Simulation summary

formula & space group & functional & E$_{form}$ [eV per atom] & expt. \\
\hline
Li$_{2}$CuBN$_{2}$ & C2/m & r2SCAN+rVV10 & -0.63 & - \\
TlCuRe$_{2}$O$_{8}$ & P$\bar{3}$m1 & r2SCAN+rVV10 & -1.51 & - \\
Na$_{2}$AgYCl$_{6}$ & R$\bar{3}$ & DFT (r2SCAN) & -2.01 & - \\
Rb$_{7}$Fe$_{2}$F$_{11}$ & I4/mmm & r2SCAN+U & -2.83 & - \\
calcium imide & P4/nmm & DFT-PBE & -0.66 & - \\
chalcopyrite TlAgSe2 & I-42d & DFT (r2SCAN) & -0.25 & - \\
Hg$_{3}$AsSe$_{4}$I & P6$_{3}$mc & HSE06+D3 & -0.27 & - \\
Tl$_{7}$Fe$_{2}$O$_{2}$Cl$_{8}$ & P4/mmm & DFT (r2SCAN) & -1.19 & - \\
CsCoO$_{2}$ & Fd$\bar{3}$m & r2SCAN+rVV10 & -1.44 & - \\
hexagonal elpasolite Cs$_{2}$NaAlF$_{6}$ & - & DFT (r2SCAN) & -3.44 & - \\
FeRu & P6$_{3}$/mmc & DFT-PBE & 0.11 & - \\
iron monoxide & P4$_{2}$/mmc & r2SCANh & -1.45 & FeO (Fm-3m): formation enthalpy -266.52 kJ/mol (298 K) \\